We ran PBEsol on rescaled r²SCAN geometries on an excess chlorine atom in a-Ta₅₀C₂₅N₂₅ (in one cell, at the most stable site, with nearby atoms Ta 2.44, Ta 2.55, Ta 2.56, Ta 2.76 Å away, without zero-point energy) (remark: not checked against measurements; a site's energy may be too low, if the glass itself settled; a most stable site has a host atom moved to another place, and a lower one may have been missed; a learned potential made the glass) and found that its energy change per atom on dissolving from Cl₂ gas into the most stable site is 0.02 eV.

When the gas-phase reaction Hf(MeCp)2(CH3)2 + cyclo[CH2SiH2CH2SiH2] → Hf(CH2SiH2CH2SiH2(cyclo[CHCHCHCHC(CH3)]))(MeCp)(CH3)2 (second reactant: a molecular model of a carbosilane ring of two Si; surface modeled: a low-k organosilicate) is calculated with ωB97X-D3(BJ) (remark: another of the model's groups binds in the highest saddle, which may lie too low), the activation entropy at 298 K and 1 bar relative to the separated reactants on the singlet surface is -203.4 J/(mol K) and the ΔZPE‡ (singlet, relative to separated reactants) is 7.6 kJ/mol.

When the gas-phase dissociation Se(NHMe)(NEtMe) → Se(NEtMe) + NHMe is calculated with B2GP-PLYP-D3(BJ)//ωB97X-D3(BJ) (remark: not checked against measurements), the bond cleavage energy at 0 K is 1.95 eV.

When the Li-S pair (Li_Ga–S_N) in GaN (net spin 2 μB at charge +1 and 1 μB at charge 0) is calculated with r²SCAN (remark: one charge would lose its carrier to a band; such values missed their lab check), the ħω_eff, charge state q = +1, along the +1/0 configuration coordinate is 25 meV, the lattice relaxation energy in charge state 0, starting from the relaxed structure of charge state +1 is 0.36 eV, the S (q = 0, from the q = +1 geometry) is 7.6, the ħω_eff, charge state q = 0, along the +1/0 configuration coordinate is 37 meV and the luminescence band width at 0 K for capture of an electron by the defect with charge +1 is 0.31 eV.

When a 3-atom Co cluster on Ge(100)-(2×1), with one H on each dimer atom (lowest form found, including any reaction with the surface) is calculated with r²SCAN+rVV10 (remark: this method missed its lab check; an atom lies within the surface; it reacts with the surface, and a lower structure may well be missing; the reference is hcp Co, though this method puts fcc lower), the energy per atom above the bulk-metal reference is 1.49 eV.

We ran LC-ωPBE-D3(BJ)/SMD//B3LYP-D4 on the wet-etch step in which aqueous F⁻ breaks the Si-Ge bond of the SiGe cluster model Si(GeH₃)(OH)₂-GeH₃ (6 further explicit waters, etchant at 1 mol/L, associative path) (remark: this method missed its lab check) and found that its Gibbs free energy of the product complex relative to the separated reactants at 25 °C is -61.2 kJ/mol.

When the C-Ca pair (C_O–Ca_Al) in alpha-Al₂O₃ (R-3c, No. 167) (charge -1, spin 1, about C1 symmetry, nucleus: Al with 5 O at 1.87 to 2.03 Å and 1 C at 1.91 Å, 1.91 Å from the atom with the most spin) is calculated with HSE06 (remark: the isotropic part lacks core polarization), the ²⁷Al Fermi contact coupling A_iso is -31.8 MHz and the ²⁷Al dipolar hyperfine coupling b (A∥ = a_iso + 2b) is 1.04 MHz.

We ran a mean-field microkinetic model on optB88-vdW//rev-vdW-DF2 (worse than guessing on published processes) on thermal ALD of W on W(110) using W(CO)₆ and NH₃ (doses: 10 Pa for 2 s then 100 Pa for 10 s, with 5 s purges) (remark: this model missed its lab check; the model has no sink for the precursor's carbon, so any that stays limits growth; saturation is unsure, as dense layers rebuild the surface; no growth of W, with solid WC favoured; that may be false, as this functional puts deposition too far uphill) and found that its net W atom uptake per ALD cycle at 100 °C is 0.00 atoms/nm², its net W atom uptake per ALD cycle at 200 °C is 0.00 atoms/nm², its net W atom uptake per ALD cycle at 300 °C is 0.00 atoms/nm² and its net W atom uptake per ALD cycle at 400 °C is 0.00 atoms/nm².

We ran PBE0-D3(BJ)/SMD//B3LYP-D4 on the reaction of the SiGe model cluster SiH₃-GeH₃ with HF₂⁻ and NH₄⁺ in water that breaks the Si–Ge bond (3 further explicit waters, etchant at 1 mol/L, its parts already together, an alternative to the lowest path found, associative path) (remark: this method missed its lab check; ωB97M-V's barriers for Ge and SiGe are far above those from measured etch rates) and found that its activation free energy at 25 °C (largest rise from the reactants or any earlier minimum) is 92.0 kJ/mol.

We ran rev-vdW-DF2 on c-[C(CHCH₂)CHCHCHCH]* + O* → c-[C(CHCH)CHCHCHCH]* + OH* on Rh(100) (remark: not checked against measurements) and found that its ΔE of reaction with adsorbates at infinite separation is -0.01 eV.

We ran BEEF-vdW on rev-vdW-DF2 geometries on an ordered monolayer of the carboxylic acid C7HF5O2 (R-COOH → RCOO* + H*, R = pentafluorophenyl, H* on a surface anion) on pristine m-HfO₂(-111) (remark: not checked against measurements; a small difference, which magnifies errors) and found that its reaction energy per additional molecule as coverage goes from 2.29 to 3.44 nm⁻² (negative if favourable) is -2.3 eV.

We ran HISS + transition-state theory with a kT/h prefactor on O-vacancy defect near the interface between HfO₂ and Si(001) (2.7 Å into the amorphous HfO2 from interface 1, the upper (001) face of Si against HfO2, total charge +2, reaction: H in the O vacancy + H on a nearby anion → the vacancy + H2) (remark: one path at one site in one model; not checked against measurements) and found that its log10 kf (kf in s⁻¹, ZPE-corrected) at 125 °C is 0.2 and its log10 kf (kf in s⁻¹, ZPE-corrected) at 400 °C is 5.7.

When perovskite-type BaTiO₃ in which lead replaces 6 of the barium atoms in 8 formula units (one quasi-random cell, stress-free, space group P4mm, pseudocubic axes a ≤ b ≤ c) is calculated with r²SCAN+rVV10 (remark: this method missed its lab check; the cell is polar, so this may be a frozen ferroelectric's response), the soft-mode frequency along the a axis is 69 cm⁻¹, the b-axis soft-mode frequency is 69 cm⁻¹, the soft phonon frequency for polarization along c is 97 cm⁻¹, the Δε_soft/ε_ion along a is 0.33, the fraction of the b-axis ionic permittivity due to the soft mode is 0.33 and the ratio of the soft-mode dielectric strength to the ionic permittivity along c is 0.12.

We ran r²SCAN on an O atom (bonded to 4 In; 3.67 Å from the defect) at an O vacancy holding two H (charge +2; as one H on metal and a hydroxyl; the missing O was bonded to 2 In and 2 Ga; nearest metals Ga at 1.8 Å, In at 2.4 Å, Ga at 2.4 Å, In at 2.4 Å and Ga at 3.4 Å) in amorphous InGaO_x (In/Ga = 3/1) (remark: such values missed their lab check; a learned potential made the glass; the sign means little, as η is near 1) and found that its electric quadrupole coupling constant C_Q of the O-17 nucleus is 1.83 MHz and its asymmetry ηQ of the quadrupole coupling tensor is 0.94.

We ran HSE06 + one-dimensional multiphonon theory on Cu substituting for Ti in rutile TiO₂ (net spin 3 μB at charge 0 and 2 μB at charge -1) (remark: the same atoms are lower as another defect; depends on the cell's size; the host also self-traps holes; from an extrapolated curve; other routes probably dominate; such values missed their lab check badly, and real capture can be far faster) and found that its hole-capture cross section of the -1 charge state at 300 K, direct multiphonon process is 9e-16 cm², its hole-capture cross section of the -1 charge state at 150 K, direct multiphonon process is 1.2e-16 cm², its hole-capture cross section of the -1 charge state at 450 K, direct multiphonon process is 2.2e-15 cm², its hole trapping coefficient at 300 K via direct multiphonon emission, trap charge state -1 prior to capture is 6.5e-09 cm³/s and its thermal activation energy of σp near 300 K, hole capture by the defect in charge state -1 is 0.07 eV.

When Ti substituting for B in cubic BAs (F-43m, No. 216) (net spin 0 μB at charge +1 and 1 μB at charge 0, in a metastable form at charge +1) is calculated with HSE06 (remark: such barriers missed their lab check, and real ones can be far lower), the ΔEb for hole capture, q = 0 (classical, from potential energy curves along the configuration coordinate) is 0.46 eV and the non-radiative hole-capture barrier by Marcus theory, starting from charge state 0 is 0.46 eV.